| Formula | Case | Method | Remark | Result |
|---|---|---|---|---|
| Cl-terminated Si(110) | reaction GeH4(g) + Cl* → GeH3* + HCl(g) (exchange with a surface group; the two bonds swap partners) at a surface Si atom, 1.25 nm² cell | r²SCAN+rVV10 | includes the strain of a crowded layer | zero-point correction to the activation barrier (from the adsorbed state) -0.05 eV; zero-point correction to the transition-state energy (relative to the separated reactants) -0.03 eV; zero-point correction to the adsorption energy before reaction 0.02 eV; zero-point correction to the reaction energy (from the separated reactants to the separated products) -0.01 eV |
| α-cristobalite SiO2(101) with 4.9 single silanols per nm² | etch step (*O)2TiF2 + HCl(g) → (*O)TiClF2 + *OH (HCl breaking the Ti-O back bond; once the site has reacted with 1 HF; Ti in place of the reacting Si atom; the site also has a dative bond to *OH), 1.63 nm² cell | r²SCAN+rVV10 | - | zero-point correction to the activation barrier (from the adsorbed state) 0.08 eV; zero-point correction to the transition-state energy (relative to the separated reactants) 0.13 eV; zero-point correction to the adsorption energy before reaction 0.05 eV; zero-point correction to the reaction energy (from the separated reactants to the product) 0.14 eV |